{"formula": "Na4KCl5", "sg": "R-3m", "xc": "DFT-r2SCAN", "basal-plane hole effective mass [m0]": 5.6, "hole effective mass along the c axis [m0]": 7.7}
{"formula": "In2Cs3I7", "sg": "I4/mmm", "xc": "r2SCAN+rVV10", "In-site Vzz [×10²¹ V/m²]": 1.63, "EFG asymmetry parameter η at the In site": 0.00, "modulus of the indium nuclear quadrupole coupling e²Qq/h [MHz]": 30.4, "highest nuclear quadrupole resonance frequency of indium [MHz]": 5.06}
{"formula": "HgLaKBr6", "sg": "P-31c", "xc": "r2SCAN+rVV10", "computed VBM–CBM gap [eV]": 2.8}
{"formula": "TlMoAs2O8", "sg": "P-1", "xc": "r2SCAN+U", "electron effective mass at 5° from the b axis [m0]": 1.7, "mn* at 10° to the bc-plane normal [m0]": 5.4, "me* at 3° from the ab-plane normal [m0]": 22}